compound; method; remark; result
amorphous Ge20Se80; HSE06; a learned potential made the glass; theoretical bandgap without tail states 2.41 eV
amorphous In66Al16Ga11Sn7 oxide; r2SCAN+rVV10; a learned potential made the glass; "density ρ 6.092 g/cm3; elastic modulus (E) 106 GPa; cation coordination number (mean) 5.27; average bond length d_avg 2.070 Å; formation energy E_f -2.01 eV/atom"
Ge17As30Te44S9 glass; r2SCAN; a learned potential made the glass; dielectric constant κ (static) 18.5
41.8Al2O3·58.2SiO2 glass; r2SCAN+rVV10; a learned potential made the glass; "density ρ 2.709 g/cm3; elastic modulus (E) 103 GPa; cation coordination number (mean) 4.26; average bond length d_avg 1.732 Å; formation energy E_f -3.07 eV/atom"
Ge19As27Te40Se14 glass; r2SCAN with HSE06's shift; a learned potential made the glass; refractive index n at λ = 1550 nm 3.897
(ZnO)0.864(Ga2O3)0.136 glass; r2SCAN; a learned potential made the glass; dielectric constant κ (static) 12.5
Ge36Si17Sb16Te31 glass; r2SCAN with HSE06's shift; "a learned potential made the glass; this method failed a lab check: Tauc gap, between like materials"; theoretical Tauc optical gap 0.556 eV
amorphous Ta87Ba13 oxide; r2SCAN; a learned potential made the glass; dielectric constant κ (static) 18.9
Si0.56Ba0.31Al0.13O1.306N0.213 glass; r2SCAN; a learned potential made the glass; dielectric constant κ (static) 10.0
73.2SiO2·9.3B2O3·17.5ZnO glass; r2SCAN+rVV10; a learned potential made the glass; "density ρ 2.400 g/cm3; elastic modulus (E) 47.9 GPa; cation coordination number (mean) 3.76; average bond length d_avg 1.641 Å; formation energy E_f -2.70 eV/atom"
Ge15Si19Se54S12 glass; r2SCAN with HSE06's shift; a learned potential made the glass; refractive index n at λ = 1550 nm 2.198
amorphous Hf50La50 oxynitride with 50% N; r2SCAN+rVV10; a learned potential made the glass; "density ρ 7.793 g/cm3; elastic modulus (E) 97.8 GPa; cation coordination number (mean) 5.70; average bond length d_avg 2.326 Å; formation energy E_f -2.65 eV/atom"
amorphous W79B21; r2SCAN; a learned potential made the glass; "density ρ 17.27 g/cm3; mean coordination number 12.3; average bond length d_avg 2.742 Å; formation energy E_f 0.189 eV/atom"
Ge44Sb6Te29Se21 glass; r2SCAN with HSE06's shift; a learned potential made the glass; refractive index n at λ = 1550 nm 4.474
amorphous Ge37As22S25Te16; r2SCAN with HSE06's shift; a learned potential made the glass; refractive index n at λ = 1550 nm 3.829
glassy Fe72Ta9B19; r2SCAN; a learned potential made the glass; "density ρ 8.719 g/cm3; mean coordination number 12.2; average bond length d_avg 2.512 Å; formation energy E_f 0.0293 eV/atom"
amorphous Si95Al5 oxide; HSE06; a learned potential made the glass; theoretical bandgap energy with band tails included 6.45 eV
82.4HfO2·17.6Al2O3 glass; r2SCAN+rVV10; a learned potential made the glass; "density ρ 8.041 g/cm3; elastic modulus (E) 161 GPa; cation coordination number (mean) 5.87; average bond length d_avg 2.035 Å; formation energy E_f -3.59 eV/atom"
Ge50Si11Te39 glass; r2SCAN; a learned potential made the glass; dielectric constant κ (static) 22.8
Ge24As24Se41.6S10.4 glass; r2SCAN+D3; a learned potential made the glass; energy of formation -0.104 eV/atom
(HfO2)0.895(Y2O3)0.105 glass; r2SCAN with HSE06's shift; a learned potential made the glass; "theoretical Tauc optical gap 5.48 eV; refractive index n at λ = 633 nm 2.068"
amorphous Ge24Te76; HSE06; a learned potential made the glass; theoretical bandgap without tail states 1.26 eV
(In2O3)0.465(ZnO)0.425(Ga2O3)0.11 glass; r2SCAN+rVV10; a learned potential made the glass; "density ρ 6.419 g/cm3; elastic modulus (E) 103 GPa; cation coordination number (mean) 5.10; average bond length d_avg 2.092 Å; formation energy E_f -1.75 eV/atom"
58.7In2O3·31.7WO3·9.5SnO2 glass; r2SCAN+rVV10; a learned potential made the glass; "density ρ 6.997 g/cm3; elastic modulus (E) 94.6 GPa; cation coordination number (mean) 5.62; average bond length d_avg 2.094 Å; formation energy E_f -1.92 eV/atom"